DFT results

SevenNet-l3i5 (machine-learned potential) run on Chevrel-phase Mo3Te4, S_Te (3-fold site), 1/16 substitution finished: substitution energy E_sub = -0.83 eV
PBEsol run on B2 MnPd (Pm-3m, cubic), Cu_Mn, 1/16 substitution finished: substitution energy E_sub = -0.25 eV
PBEsol run on Mo1 S1 Se3 W1 (Pmm2, orthorhombic), Sb_S, 1/8 substitution (remark: doubtful: it includes the strain energy of another functional's geometry) finished: substitution energy E_sub = 2.64 eV
r2SCAN run on stannite-type Cu2HgSnSe4, Bi_Sn, 1/5 substitution (remark: doubtful) finished: substitution energy E_sub = 0.90 eV
PET-OMat-S (machine-learned potential) run on Co1 Mg6 Sn2 (P-62m, hexagonal), Cu_Mg (13-fold site), 1/18 substitution finished: substitution energy E_sub = 0.54 eV
r2SCAN run on 4H-ZnS, Bi_S (site 2 of 2), 1/16 substitution finished: substitution energy E_sub = 3.96 eV
HSE06 run on S3 Sc2 (Fddd, orthorhombic), Ni_Sc (site 2 of 2), 1/16 substitution finished: substitution energy E_sub = 5.52 eV
HSE06 run on Au1 Ni1 Ta1 Ti1 (P4mm, tetragonal), Co_Ni, 1/8 substitution (remark: doubtful: it includes the strain energy of another functional's geometry) finished: substitution energy E_sub = 0.98 eV